Within LAK, Al1 La7 [Fm-3m, #225] is found to have an electronic DOS in a window of about ±0.2 eV centered on the Fermi energy of 1.308 states/eV per atom. Cu3 Sc1 [P6₃/mmc, #194] was studied in HSE, where its electronic DOS in a window of about ±0.2 eV centered on the Fermi energy equals 0.448 states/eV per atom. Within GGA-PBEsol, C2 Ge1 Sn1 Ti4 [P-6m2, #187] is found to have an electronic DOS in a window of about ±0.2 eV centered on the Fermi energy of 0.411 states/eV per atom, a Hill shear modulus of 111.5 GPa, a Hill Young's modulus EH of 270.9 GPa, an elastic stiffness constant C11 of 300.6 GPa, an elastic stiffness constant C12 of 82.34 GPa and an elastic stiffness constant C13 of 90.39 GPa. Within r²SCAN, L21 MnFe₂Si (-1.6% (110) biaxial strain) is found to have an electronic DOS in a window of about ±0.2 eV centered on the Fermi energy of 0.777 states/eV per atom, a mean Fermi velocity ⟨vF⟩ of 1.633 10⁵ m/s, a DOS spin polarization near EF of 99.01 %, a max. atomic spin moment ms of 2.745 Bohr magnetons, an energy relative to the unstrained structure of 7.228 meV/atom and an average in-plane stress (σxx + σyy)/2 (tensile > 0) of -8.026 GPa. Within vdW-DF3-opt1, ordered Mo₀.₅W₀.₅Si₂ [Cmmm, #65] is found to have an electronic DOS in a window of about ±0.2 eV centered on the Fermi energy of 0.084 states/eV per atom. Within HISS+SOC, Ga2 Pd1 Pt1 Zr2 [P-6m2, #187] is found to have an electronic DOS in a window of about ±0.2 eV centered on the Fermi energy of 0.425 states/eV per atom. Within GGA-PBEsol, VNbCN [I41md] is found to have an electronic DOS in a window of about ±0.2 eV centered on the Fermi energy of 0.628 states/eV per atom, a Hill shear modulus of 178.7 GPa, a Hill Young's modulus EH of 449.7 GPa, an elastic stiffness constant C11 of 683.9 GPa, an elastic stiffness constant C12 of 153.0 GPa and an elastic stiffness constant C13 of 144.2 GPa. Within HISS, Z-phase TaCrN [P4/nmm] (+0.5% biaxial strain in the (100) plane) is found to have an electronic DOS in a window of about ±0.2 eV centered on the Fermi energy of 0.265 states/eV per atom, an energy relative to the unstrained structure of 1.132 meV/atom and an average in-plane stress (σxx + σyy)/2 (tensile > 0) of 3.308 GPa.